Q: What does r²SCAN+rVV10//rev-vdW-DF2 give for cyclo[CH2CH2CH2CH2CH2CH]* → cyclo[CH2CH2CH2CH2CHCH]* + H* on Rh(100) (remark: not checked against measurements)?
A: The energy change of the surface reaction, each species adsorbed on its own is -0.46 eV.

Q: What does r²SCAN ΔSCF give for a defect pair of Ba replacing Hf and Ti replacing Hf (BaHf–TiHf) in monoclinic hafnium oxide (space group P21/c) (charge -2, atom: Ti with 6 O at 1.76 to 2.16 Å, part of the defect) (remark: such values missed their lab check, which had only other elements)?
A: The Ti 2p core-level binding energy shift relative to substitutional Ti on the Hf site in charge state 0 is -0.81 eV, the initial-state contribution to the Ti 2p core-level shift relative to substitutional Ti on the Hf site in charge state 0 is -1.07 eV and the final-state screening term in ΔE_B(Ti 2p) relative to Ti_Hf(q = 0) is 0.26 eV.

Q: What does PBEsol ΔSCF on r²SCAN+rVV10 geometries give for a Cl atom (bonded to W) of intact adsorbed WOCl4 on clean NiAl(110) surface (coverage 1.08 × 10¹⁴ cm⁻²) (remark: not checked against measurements; partly dissociated, with a bond stretched by over 18%; a charge-transfer final state, so the main line may lie higher)?
A: The Cl 2p3/2 binding energy shift relative to Cl bonded to W in gas-phase WOCl4 (work function of the adsorbate-free surface added) is -3.26 eV.

Task: estimate the r2SCAN result for grain-boundary diffusion of Mg along the (10-11)[1-210] symmetric tilt boundary of hcp Ru (remark: this method missed its lab check).
Answer: E_m(Mg_Ru–V_Ru) along [1-210] 2.04 eV and E_m(Mg_Ru–V_Ru) along [10-1-2] 2.65 eV

Task: estimate the RPBE//rev-vdW-DF2 result for the reaction SiH2I2* → SiHI2* + H* on Si-terminated NiSi2(111) precovered with 1.7 PF3 per nm² (surface cell area 1.15 nm²) (remark: not checked against measurements; an adsorbed state may be short-lived).
Answer: energy change of the surface reaction, each species adsorbed on its own -0.91 eV

Task: estimate the r2SCAN result for an O atom (bonded to 1 In and 2 Ga; 3.99 Å from the defect) at an O vacancy with one H 3.7 Å away (charge -1; as H on metal; the missing O was bonded to 1 In and 2 Ga; the metals nearest to the vacant site are In at 1.5 Å, In at 2.0 Å, In at 2.4 Å, In at 3.3 Å and Ga at 3.3 Å) in amorphous In-Ga-O with In:Ga = 1:1 (remark: not checked against measurements; a learned potential made the glass; it may ionize in a larger cell; metals trap two of the electrons, and in HSE06 such forms are almost never as stable as charge +1; without the cell's charged background, about 0.2 eV higher per unit of positive charge; with the core hole its sign may differ).
Answer: initial-state contribution to the O 1s binding energy shift from the average over O atoms in the defect-free film 0.84 eV and initial-state O 1s core-level binding energy shift relative to the same atom in the defect-free structure -0.01 eV

Q: What does r²SCAN+rVV10 give for 4.9 HF nm⁻² on initially bare Si0.5Ge0.5(100) with p(2×2) buckled dimers (1.23 nm² surface cell) (remark: a rebuilt layer, which a real surface needn't reach; one random arrangement of the alloy)?
A: The broken back-bond count per simulation cell is 5.

Q: What does r2SCAN give for La_i in amorphous GeO2 (total cell charge +3, mean over cells of the lowest-energy site) (remark: a learned potential made the glass)?
A: The Q_B(La) is 2.31 e and the net magnetic moment (spin) is 0.0 Bohr magnetons.

Task: estimate the PBEsol result for a periodically ordered alloy containing 1 Cd_W per 16 W lattice sites in tungsten (space group Im-3m) (W15Cd (Pm-3m), neutral cell, [100] uniaxial tension with lateral and shear stresses relaxed) (remark: not checked against measurements; earlier instabilities weren't tested).
Answer: theoretical tensile strength, taken at the first true-stress peak 21.9 GPa, engineering strain corresponding to the ideal tensile strength 12.5 % and Δσ_ideal/σ_ideal(pure host) -26.6 %

Q: What does HSE06 give for a defect pair of C replacing O and an O vacancy (CO–VO) in hexagonal germanium dioxide (ground-state configuration along the migration path) (remark: a rival form or path lies close; not checked against measurements)?
A: The defect relaxation volume for q = 0 is -1.9 Å^3.

Q: What does HSE06-D3(BJ)//r²SCAN+rVV10 with a ωB97M-V cluster correction give for the reaction O-AlEt2* + H2O2 → O-AlEt(OOH)* + C2H6 (co-reactant's ligand exchange; following O-H* + AlEt3 → O-AlEt2* + C2H6; the grafted Al is bonded to one O and one OH of the surface) on hydroxylated α-cristobalite SiO2(101) (single silanols, 4.9 OH/nm²) (1.63 nm² supercell) (remark: not checked against measurements; includes a rearrangement of the surface)?
A: The E(pre-reaction complex) − E(surface) − E(gas-phase reactant) is -0.86 eV.

Task: estimate the r2SCAN result for an O atom (bonded to 1 In and 3 Zn; 2.91 Å from the defect) at an O vacancy with one H 4.2 Å away (charge -1; as H on metal; the missing O was bonded to 4 Zn; the metals nearest to the vacant site are Zn at 1.5 Å, Zn at 1.7 Å, In at 2.1 Å, Zn at 2.7 Å and Zn at 3.3 Å) in amorphous phase of In-Ga-Zn-O with 1:1:4 cation stoichiometry (remark: not checked against measurements; a learned potential made the glass; it may ionize in a larger cell; metals trap two of the electrons, and in HSE06 such forms are almost never as stable as charge +1; without the cell's charged background, about 0.2 eV higher per unit of positive charge; with the core hole its sign may differ).
Answer: initial-state contribution to the O 1s binding energy shift from the average over O atoms in the defect-free film -0.03 eV and initial-state O 1s core-level binding energy shift relative to the same atom in the defect-free structure 0.09 eV